Calculated properties

In2AlGaPAs3 (space group R3m) (2 + 2 superlattice) was studied in DFT (PBE), where its cell volume per atom equals 25.8 Å^3/atom.

Within r2SCAN meta-GGA, tetragonal Al<sub>6</sub>SnAu (space group P4/mmm) (1:1 superlattice) (remark: doubtful: the k-mesh, or the interpolation on it, may be too coarse) is found to have a D(E) averaged from about 0.4 eV below to about 0.4 eV above E<sub>F</sub> of 0.406 states/eV per atom.

monoclinic Fe₂NiPtB₄ (space group Pm) (superlattice with a 1 + 1 repeat) was studied in DFT (PBEsol), where its cell volume per atom equals 8.4 Å^3/atom.

orthorhombic Ni<sub>2</sub>BC (space group Pbcm) (2:2 superlattice) was studied in DFT (PBEsol), where its D(E) averaged from about 0.4 eV below to about 0.4 eV above E<sub>F</sub> equals 0.458 states/eV per atom.

Within PBE+D3(BJ), a sheet of GaTe (two layers, parallel, Te over a hollow) (remark: doubtful) is found to have an ionization energy of 4.83 eV.

Within DFT (PBE), TaSnS4 (space group P2/m) (remark: doubtful: it includes the strain energy of another functional's geometry) is found to have a formation energy of -0.66 eV per atom.

Within PBE+D3(BJ), trigonal ordered Al<sub>0.25</sub>In<sub>0.25</sub>Ga<sub>0.5</sub>Sb<sub>0.25</sub>As<sub>0.75</sub> (space group P3m1) (3:3 superlattice) (remark: doubtful: it includes the strain energy of another functional's geometry) is found to have a formation energy of -0.18 eV per atom.

A two-dimensional crystal of MoS<sub>2</sub> (180°-twisted bilayer, S-on-Mo stacking) was studied in DFT-LDA, where its ionization energy equals 5.50 eV.